Simulation summary

Calculations on Br4 Cs2 F2 Ti1 [C2/m, monoclinic] with r2SCAN+rVV10 yield an energy separation between the two highest valence bands of 0.00 eV. Calculations on C5H3N3 [P212121, orthorhombic] with r2SCAN+rVV10 yield an energy separation between the two highest valence bands of 0.00 eV.